crystal; system; theory; remark; result
aqueous [Ce(SO4)(OH)(H2O)7]⁺; "tricapped trigonal prismatic, singlet, ligand bound by 1 sulfuryl O; ligand, in any protonation state: sulfate"; ωB97M-V/SMD//B3LYP-D4 with no outer waters; -; "Ce–ligand sulphuryl O Wiberg bond index 0.73; Ce-OH bond order (Wiberg) 1.27; lowest Ce–H2O bond order (Wiberg) 0.26; highest Wiberg bond index (WBI) between Ce and a coordinated water molecule 0.40"
gaseous MnCp(CO)2(CNMe); name: dicarbonyl(cyclopentadienyl)(methyl isocyanide)manganese; G0W0@ωB97X-D3(BJ)//ωB97X-D3(BJ); not checked against measurements; "binding energy of occupied level 19 counted down from the HOMO, degenerate levels counted once 22.5 eV; binding energy of occupied level 20 counted down from the HOMO, degenerate levels counted once 24.9 eV; binding energy of occupied level 21 counted down from the HOMO, degenerate levels counted once 27.0 eV; binding energy of occupied level 22 counted down from the HOMO, degenerate levels counted once 29.6 eV; binding energy of occupied level 23 counted down from the HOMO, degenerate levels counted once 33.3 eV"
3C-CSi; S interstitial (S_i), in the lowest form on its migration path; DFT (r2SCAN); not checked against measurements; "lowest eigenvalue of the elastic dipole tensor in charge state +2, with the Fermi level at the VBM (positive for lattice expansion) 19.9 eV; intermediate principal component of the defect elastic dipole in charge state +2, Fermi energy at the valence-band maximum, positive for a defect that expands the host 23.6 eV; maximum principal elastic dipole, charge +2, EF − E_VBM = 0 (positive for expansion) 45.0 eV"
Al(111) (clean surface); ordered monolayer of the alkyne C8H6 (R-C≡CH → RCC* + ½ H2, R = phenyl), 3.63 molecules per nm², 1 per cell; rev-vdW-DF2; "this kind of calculation missed its lab check; such changes were mostly too negative; a thicker slab binds a little more weakly"; ΔΦ -1.01 eV